Si<sub>0.5</sub>Ge<sub>0.5</sub>(100)-(2×1) with one H on each dimer atom, then O added at 6.5 per nm², recoil ejection of SiO from the surface, kick along the outward normal to the group SiO as a whole with ligands that it shared with its neighbours, which has 2 Si-Si, 1 Si-Ge and 1 O-Si bonds to the surface and whose Si lies 3.56 Å below the highest atom, 1.22 nm² cell at 0 K, one trajectory after a recoil of 11.18 eV by r2SCAN molecular dynamics -> rise of the SiO (at 7.82 fs) 0.53 Å, rise of the SiO (at 16.11 fs) 1.02 Å, rise of the SiO (at 26.53 fs) 1.52 Å, rise of the SiO (at 40.03 fs) 2.03 Å, rise of the SiO (at 55.03 fs) 2.52 Å, rise of the SiO (at 71.53 fs) 3.04 Å